TaTiMg (P4/nmm), (1 1 0) face, d_slab = 6.9 Å
functional: r2SCAN+SOC
remark: doubtful: it includes the strain energy of another functional's geometry
surface energy σ: 1.79 J m⁻²

AuVNb₂ (P4/mmm), (1 1 0) face, d_slab = 4.6 Å
functional: HSE
remark: doubtful: it includes the strain energy of another functional's geometry
surface energy σ: 1.87 J m⁻²

Cd₂OS (Cmc2₁), (1 1 0) face, d_slab = 10.5 Å
functional: PET-MAD-S 1.6 (machine-learned potential)
remark: doubtful: the cells may differ in a second way, such as a distortion that only some of them made, so their differences needn't come from the stated change
surface energy σ: 0.62 J m⁻²

CoRhSrSi₂ (I4̄m2), neutral V_Co defect, periodic cell with 25 atoms
functional: r2SCAN+rVV10
average DOS within approximately ±0.4 eV of the Fermi level: 0.393 states/eV per atom

CdZnMg₂S₄ (Cm)
functional: TASK
remark: doubtful: the differences between the cells may be largely numerical noise or rounding
effective mass of electrons: 0.30 m_0

ScHfN2 (R-3m), neutral Sc vacancy, 28-atom cell
functional: r²SCAN
mean outward relaxation of the nearest neighbours around the defect: 0.118 Å
maximum displacement of a host atom from its unrelaxed position: 0.118 Å

YIr2B2 (Fddd), (010) surface, 9.2 Å film
functional: HSE
remark: doubtful: it includes the strain energy of another functional's geometry
surface energy σ: 2.05 J m⁻²

Ag₂Mo₅ (I4/mmm)
functional: PET-OMat-S (machine-learned potential)
C44: 75.88 GPa
Poisson's ratio νH in the Hill approximation: 0.338

In₃RhMg₂ (Pmma)
functional: r²SCAN
average DOS within approximately ±0.4 eV of the Fermi level: 0.314 states/eV per atom

TiPt2Ga (Pmmn), neutral Ti-on-Pt antisite, 32-atom cell, from the pure elements
functional: GGA-PBEsol
defect formation energy: 0.76 eV

Mn₄VZr (F4̄3m)
functional: GGA-PBEsol
average DOS within approximately ±0.4 eV of the Fermi level: 1.459 states/eV per atom
spin polarisation of the electronic states near the Fermi level: 7.26 %
largest on-site spin moment: 0.581 Bohr magnetons

NbVO₄ (C2/m), (1 1 0) face, d_slab = 11.0 Å
functional: HSE
mean nearest-neighbour (NN) spacing: 1.878 Å
vertical distance between the film's topmost and bottommost nuclei: 9.956 Å
shortest interatomic distance: 1.790 Å

WTa₄, (100) slab, roughly 7 Å in thickness, a {210} face of the cubic parent, outermost tantalum substituted with vanadium
functional: r²SCAN
average DOS within approximately ±0.2 eV of the Fermi level: 1.065 states/eV per atom

monoclinic strontium orthosilicate, S_O defect (site 3 of 4), 1-in-16 replacement
functional: GGA-PBEsol
substitution energy: 3.60 eV

GaPdSc (P6̄m2), neutral V_Sc defect, 36-atom supercell, elemental reference states
functional: GGA-PBEsol
remark: doubtful
defect formation energy: 3.10 eV

γ-TeO2 (P212121), P substituting for O (next to 1 Te), 1 in 16
functional: GGA-PBEsol
net spin magnetization integrated over the cell: 1 Bohr magnetons
largest on-site spin moment: 0.469 Bohr magnetons

Ba₄SbTe₂Br (I4/mmm)
functional: rev-vdW-DF2
harmonic mean of the directional hole effective masses: 0.356 m_0

IrBa (R3̄m), (112̄0) face, d_slab = 4.4 Å
functional: r²SCAN
average DOS within approximately ±0.2 eV of the Fermi level: 0.464 states/eV per atom
largest on-site spin moment: 0.000 Bohr magnetons

PtV₂Mn₃C₂ (Cm)
functional: r²SCAN
remark: doubtful
longitudinal wave speed cL in a polycrystal: 5.282 km s⁻¹
aggregate shear-wave velocity VS: 3.392 km s⁻¹
ΘD (elastic): 495.5 K

Sn₃Ag₄Ba₂Ge (P4̄m2), neutral Ag_Sn defect (4-fold site), 30-atom supercell, elemental reference states
functional: PET-MAD-S 1.6 (machine-learned potential)
defect formation energy: 0.57 eV

MgZrPdZn (F-43m), (110) surface, 13.7 Å film
functional: GGA-PBEsol
vacuum work function: 3.93 eV

NbZrSi₂As₂ (P4mm), neutral V_Nb defect, periodic cell with 24 atoms
functional: GGA-PBEsol
average DOS within approximately ±0.4 eV of the Fermi level: 0.326 states/eV per atom

AlNaFr₂Cl₆ (Fm3̄m), (1 1 0) face, d_slab = 14.6 Å
functional: r²SCAN
E_vac − E_VBM: 6.79 eV

Al₃Ru₂Mg (P4/mmm)
functional: rev-vdW-DF2
remark: doubtful: it includes the strain energy of another functional's geometry
ΔHf: -0.46 eV per atom